When monoclinic GdBi₂AuO₆ (No. 10) is calculated with r2SCAN, the electron mass (along b) is 0.63 m_e, the electron mass (at 26° from [10−1]) is 0.81 m_e and the electron mass (at 5° from [101]) is 2.9 m_e. When monoclinic Ba₃PdAl₁₀O₂₀ (No. 12) is calculated with r2SCAN, the electron mass (at 3° from a) is 49 m_e.